Calculated properties

DFT-r2SCAN run on ideal, defect-free fcc Cu, pulled normal to (551) at 0 K with the lateral lattice held and no shear, in its smallest cell, which allows no slip, tension positive finished: normal stress at 18% strain = 20.6 GPa, normal stress at 21% strain = 21.4 GPa, normal stress at 24% strain = 21.9 GPa, normal stress at 27% strain = 22.0 GPa, normal stress at 27.75% strain = 22.0 GPa, normal stress at 28.5% strain = 22.0 GPa